First-principles data

Within r²SCAN ΔSCF, an O atom (bonded to 1 Ti at 2.07 Å and 3 Zr at 2.11 to 2.16 Å; 2.0 Å into the amorphous ZrO2 from the electrode's outer plane) in a stack of amorphous ZrO₂ film with TiN(001) top and bottom electrodes (remark: atoms' shifts narrowly missed their lab check; one small model of the interface; the stack has a lower, rebuilt form; the oxide's binding energies are probably too high) is found to have a core-level O 1s binding energy (from the Fermi level, calibrated to one measured line) of 531.09 eV.
An O atom (in F4HMoO; bonded to H and Mo; accepting 2 H bonds from O) of the adsorbed product of the step O-MoF5* + H2O → O-MoF4(OH)* + HF (earlier: MoF6 binds at O-H and loses F as HF) on hydroxyl-covered (0001) face of alpha-Al₂O₃ bearing 15.3 bridged OH groups per square nanometre (coverage 0.73 per nm²) was studied in HSE06 ΔSCF on r²SCAN+rVV10 geometries (remark: its lab check passed, but had no case like this; the product may have lower forms; less sure, as electrons probably drifted into a level that the hole pulls down), where its core-level O 1s binding energy (from the vacuum level of the adsorbate-free surface, calibrated to one measured line) equals 536.97 eV and its core-level O 1s binding-energy shift (relative to the substrate's own line) equals 2.82 eV.
Within r²SCAN ΔSCF on r²SCAN+rVV10 geometries, a surface O atom (bonded to Hf, and to Hf of the adsorbate; 0.3 Å above the adsorbate-free surface's top heavy atom) beside the adsorbed product of the step O-H* + O-Hf(NEt2)3* → (O)2Hf(NEt2)2* + HNEt2 (earlier: Hf(NEt2)4 binds at O-H and loses NEt2 as HNEt2) on surface-hydroxylated m-HfO₂(-111) (2.3 OH_t and 2.3 OH_br per nm²) (coverage 0.76 per nm²) (remark: its lab check passed, but had no case like this; the product may have lower forms) is found to have a core-level O 1s binding energy (from the vacuum level of the adsorbate-free surface, calibrated to one measured line) of 534.04 eV, a core-level O 1s binding-energy shift (relative to the substrate's own line) of -1.16 eV, an initial-state part of the O 1s shift (relative to the substrate's own line) of -1.19 eV and a final-state (screening) part of the O 1s shift (relative to the substrate's own line) of 0.03 eV.
Within PBEsol ΔSCF on r²SCAN+rVV10 geometries, an O atom (in Cl2MoO2; bonded to Mo, and to Si of the surface) of reacted MoO2Cl2 (inserted into a surface Si-Si bond) on Si(100)-(2×1) with every dimer capped by one OH and one H, the OH groups aligned on one side of the row (coverage 0.85 per nm²) (remark: its lab check passed, but had no case like this; other products may be lower; less sure, as electrons probably drifted into a level that the hole pulls down) is found to have a core-level O 1s binding energy (from the vacuum level of the adsorbate-free surface, calibrated to one measured line) of 535.64 eV.
An O atom (bonded to C; one of 4 alike) of intact adsorbed Mo(CO)6 on bare NiAl(110) (coverage 1.08 per nm²) was studied in r²SCAN ΔSCF on r²SCAN+rVV10 geometries (remark: its lab check passed, but had no case like this; at best metastable, as a reacted form is lower), where its core-level O 1s binding energy (from the Fermi level, calibrated to one measured line) equals 532.74 eV.
Within r²SCAN ΔSCF on r²SCAN+rVV10 geometries, an O atom (bonded to H and C; accepting an H bond from O, donating an H bond to O) of intact adsorbed HCOOH on OH-terminated amorphous InGaZnO₄ (6.9 OH nm⁻²) (coverage 0.86 per nm²) (remark: its lab check passed, but had no case like this; one small patch, and a learned potential made the glass; the surface is metastable, as it has a lower form) is found to have a core-level O 1s binding energy (from the vacuum level of the adsorbate-free surface, calibrated to one measured line) of 538.25 eV, a core-level O 1s binding-energy shift (relative to the substrate's own line) of 3.70 eV, an initial-state part of the O 1s shift (relative to the substrate's own line) of 2.07 eV and a final-state (screening) part of the O 1s shift (relative to the substrate's own line) of 1.63 eV.
Within HSE06 ΔSCF on r²SCAN+rVV10 geometries, a surface O atom (bonded to H and Si, and to Mg of the adsorbate; 0.4 Å below the adsorbate-free surface's top heavy atom) beside the adsorbed product of the step O-H* + O-Mg(C5H5)* → (O)2Mg* + CpH (earlier: MgCp2 binds at O-H and loses Cp as CpH) on OH-terminated amorphous SiO₂ (4.1 OH nm⁻²) (coverage 0.69 per nm²) (remark: its lab check passed, but had no case like this; one small patch, and a learned potential made the glass; the surface is metastable, as it has a lower form; the product may have lower forms) is found to have a core-level O 1s binding energy (from the vacuum level of the adsorbate-free surface, calibrated to one measured line) of 540.54 eV and a core-level O 1s binding-energy shift (relative to the substrate's own line) of 2.37 eV.
Within LAK ΔSCF on r²SCAN geometries, an O atom (bonded to 2 Al at 1.83 to 1.89 Å and 1 La at 2.39 Å; bonded to the added La; 4.2 Å into the amorphous Al2O3 from the electrode's outer plane) at La on Al's site (3.6 Å into the amorphous Al2O3 from the electrode's outer plane) in a stack of amorphous Al2O3 between TiN(001) electrodes with 5.2 more O per nm² (remark: atoms' shifts narrowly missed their lab check; one small model of the interface; the stack has a lower, rebuilt form; includes a wider rearrangement of the stack; atoms move off their sites; the oxide's binding energies are probably too high) is found to have a core-level O 1s binding energy (from the Fermi level, calibrated to one measured line) of 529.85 eV.
An O atom (bonded to C) of gaseous benzaldehyde (isolated molecule) was studied in HSE06 ΔSCF on r²SCAN+rVV10 geometries, where its core-level O 1s binding energy (from the vacuum level, calibrated to one measured line) equals 537.40 eV and its core-level O 1s binding-energy shift (relative to O bonded to 2 H in gaseous H2O) equals -2.50 eV.
An O atom (bonded to 1 Al at 1.96 Å, 2 Hf at 2.12 to 2.16 Å and 1 Ti at 2.54 Å; 1.8 Å into the amorphous HfO2 from the electrode's outer plane) in a stack of amorphous HfO2 between Ti3AlC(001) electrodes was studied in PBEsol ΔSCF on r²SCAN geometries (remark: atoms' shifts narrowly missed their lab check; one small model of the interface; the stack's own moments are left out; the oxide's binding energies are probably too high), where its core-level O 1s binding energy (from the Fermi level, calibrated to one measured line) equals 531.21 eV.
An O atom (in OH; bonded to H, and to Si and Co of the surface; donating an H bond to O) of reacted H2O2 (split into OH (on Si) and OH (on Co and Si)) on uncovered (111) face of CoSi₂ with a terminal silicon–cobalt–silicon trilayer (coverage 0.91 per nm²) was studied in r²SCAN ΔSCF on r²SCAN+rVV10 geometries (remark: its lab check passed, but had no case like this; other products may be lower), where its core-level O 1s binding energy (from the Fermi level, calibrated to one measured line) equals 531.71 eV.
An O atom (bonded to C; one of 2 alike) of gaseous dicarbonyl(cyclopentadienyl)cobalt (CoCp(CO)2) (isolated molecule) was studied in PBEsol ΔSCF on r²SCAN+rVV10 geometries, where its core-level O 1s binding energy (from the vacuum level, calibrated to one measured line) equals 539.08 eV and its core-level O 1s binding-energy shift (relative to O bonded to 2 H in gaseous H2O) equals -0.82 eV.
Within HSE06 ΔSCF on r²SCAN+rVV10 geometries, an O atom (in C5H13AlO; bonded to C and Al, and to Si of the surface) of reacted AlMe2(OiPr) (inserted into a surface Ge-Si bond) on Si0.5Ge0.5(100)-(2×1), with one H on each dimer atom (coverage 0.82 per nm²) (remark: its lab check passed, but had no case like this; one random arrangement of the alloy; other products may be lower) is found to have a core-level O 1s binding energy (from the vacuum level of the adsorbate-free surface, calibrated to one measured line) of 537.64 eV.
Within r²SCAN ΔSCF on r²SCAN+rVV10 geometries, an O atom (bonded to H and C, and to Mo of the surface) of intact adsorbed EtCOOH on bare Mo(110) slab (coverage 0.89 per nm²) (remark: its lab check passed, but had no case like this) is found to have a core-level O 1s binding energy (from the Fermi level, calibrated to one measured line) of 533.47 eV.
Within PBEsol ΔSCF on r²SCAN+rVV10 geometries, an O atom (bonded to 3 Ru of the surface) of the adsorbed product of the step MoO2Cl2 → MoOCl2* + O* on bare Ru(0001) slab (coverage 0.99 per nm²) (remark: its lab check passed, but had no case like this; the product may have lower forms) is found to have a core-level O 1s binding energy (from the Fermi level, calibrated to one measured line) of 530.68 eV.
A surface O atom (bonded to H and Zn, and to B of the adsorbate; 0.7 Å above the adsorbate-free surface's top heavy atom) beside reacted BCl3 (split into BCl (on O) and 2 × Cl (on Zn)) on hydroxylated wurtzite ZnO(0001), with 5.6 bridging OH per nm² (coverage 0.92 per nm²) was studied in r²SCAN ΔSCF on r²SCAN+rVV10 geometries (remark: its lab check passed, but had no case like this; the slab has an unscreened polarization field; the slab's own field lowers the top's lines by roughly 0.2 eV against the substrate's; other products may be lower), where its core-level O 1s binding energy (from the vacuum level of the adsorbate-free surface, calibrated to one measured line) equals 536.91 eV, its core-level O 1s binding-energy shift (relative to the substrate's own line) equals 3.64 eV and its initial-state part of the O 1s shift (relative to the substrate's own line) equals 1.88 eV.
Within r²SCAN ΔSCF on r²SCAN+rVV10 geometries, an O atom (bonded to C and Al; one of 6 alike) of gaseous tris(acetylacetonato)aluminium (Al(acac)3) (isolated molecule) (remark: its lab check passed, but lacked some of these elements) is found to have a core-level O 1s binding energy (from the vacuum level, calibrated to one measured line) of 536.81 eV, a core-level O 1s binding-energy shift (relative to O bonded to 2 H in gaseous H2O) of -3.09 eV, an initial-state part of the O 1s shift (relative to O bonded to 2 H in gaseous H2O) of -0.65 eV and a final-state (screening) part of the O 1s shift (relative to O bonded to 2 H in gaseous H2O) of -2.44 eV.
Within r²SCAN ΔSCF on r²SCAN+rVV10 geometries, a surface O atom (bonded to Ti; accepting an H bond from N, accepting 2 H bonds from O; 0.2 Å below the adsorbate-free surface's top heavy atom) beside reacted NH3 (turned into NH4 (with H from the slab, with no bond to the surface)) on surface-hydroxylated anatase TiO₂(001) (4.7 OH_t/nm²) (coverage 0.78 per nm²) (remark: the real surface's full reconstruction is left out; other products may be lower) is found to have a core-level O 1s binding energy (from the vacuum level of the adsorbate-free surface, calibrated to one measured line) of 535.31 eV, a core-level O 1s binding-energy shift (relative to the substrate's own line) of -0.34 eV, an initial-state part of the O 1s shift (relative to the substrate's own line) of -0.70 eV and a final-state (screening) part of the O 1s shift (relative to the substrate's own line) of 0.36 eV.
An O atom (in C5HF6O2; bonded to C, and to Zr of the surface; one of 2 alike) of reacted hexafluoroacetylacetone (enol) (split into C5HF6O2 (on Zr) and H (on O)) on bare monoclinic ZrO2(-111) (coverage 0.75 per nm²) was studied in HSE06 ΔSCF on r²SCAN+rVV10 geometries (remark: its lab check passed, but had no case like this; other products may be lower), where its core-level O 1s binding energy (from the vacuum level of the adsorbate-free surface, calibrated to one measured line) equals 537.40 eV and its core-level O 1s binding-energy shift (relative to the substrate's own line) equals 2.22 eV.
An O atom (bonded to 2 Al at 1.75 to 1.79 Å and 1 Mo at 2.15 Å; 2.2 Å into the amorphous Al2O3 from the electrode's outer plane) in a stack of amorphous Al₂O₃ film with Mo(110) top and bottom electrodes and 6.2 × 10¹⁴ cm⁻² of extra oxygen was studied in LAK ΔSCF on r²SCAN geometries (remark: atoms' shifts narrowly missed their lab check; one small model of the interface; the stack has a lower, rebuilt form; the oxide's binding energies are probably too high), where its core-level O 1s binding energy (from the Fermi level, calibrated to one measured line) equals 530.98 eV.
An O atom (bonded to H and C) of gaseous ethanol (EtOH) (isolated molecule) was studied in RPBE ΔSCF on r²SCAN+rVV10 geometries, where its core-level O 1s binding energy (from the vacuum level, calibrated to one measured line) equals 538.73 eV and its core-level O 1s binding-energy shift (relative to O bonded to 2 H in gaseous H2O) equals -1.17 eV.
An O atom (in C5O5W; bonded to C, and to Co of the surface; O-C 1.22 Å, O-surface Co 2.09 Å) of reacted W(CO)6 (split into C5O5W (on Co) and CO (on Co)) on bare Co(0001) slab (coverage 1.19 per nm²) was studied in RPBE ΔSCF on r²SCAN+rVV10 geometries (remark: its lab check passed, but had no case like this; other products may be lower), where its core-level O 1s binding energy (from the Fermi level, calibrated to one measured line) equals 530.89 eV.
Within r²SCAN ΔSCF, an added O atom (bonded to 6 W at 1.95 to 2.63 Å; 3.3 Å into the electrode from the electrode's outer plane) at interstitial O (3.3 Å into the electrode from the electrode's outer plane) in a stack of amorphous Al₂O₃ film with W(110) top and bottom electrodes and 6.2 × 10¹⁴ cm⁻² of extra oxygen (remark: atoms' shifts narrowly missed their lab check; one small model of the interface; the stack has a lower, rebuilt form) is found to have a core-level O 1s binding energy (from the Fermi level, calibrated to one measured line) of 532.11 eV.